First-principles data

HSE06 at r²SCAN's lattice run on alpha-quartz GeO2 in P3121, H–vacancy defect pair (H_i–v_O), charge -1, C2 symmetry (remark: the structure may be metastable in r2SCAN) finished: d(H–O) at the defect = 0.964 angstrom, H···A distance (A = nearest acceptor faced by the defect H, here O) = 2.058 angstrom